KScSiSe2S2 in P21 was studied in HSE, where its mean electron mass equals 1.42 electron masses.
Within GLLB-SC, PbCdSe2 in P63mc (-3% uniaxial strain along [11-20]) is found to have a mean electron mass of 0.30 electron masses.
Within rVV10, C2H2BClF3N in P-1 (at 1.5 gigapascals) (remark: doubtful) is found to have a mean electron mass of 6.10 electron masses.
F in I-43m was studied in GLLB-SC (remark: doubtful: the pseudopotential, basis or grid may have caused an error), where its mean electron mass equals 0.68 electron masses.